First-principles data

clean Si(100)-p(2×2) surface with asymmetric dimers, Cl atom (bonded to Si of the surface) of reacted SiMeCl3 (split into CH3Cl2Si (on Si) and Cl (on Si)), adsorbed at an areal density of 0.85/nm² by HSE06 ΔSCF on r2SCAN+rVV10 geometries (remark: not checked against measurements; other products may be lower) -> core-level Cl 2p3/2 binding-energy shift (relative to Cl bonded to Si in gaseous SiMeCl3) -2.24 eV